CdHgSSe [P3m1], neutral Se-on-Hg antisite, 36-atom cell, from the pure elements
functional: r2SCAN meta-GGA
energy of formation: 1.93 eV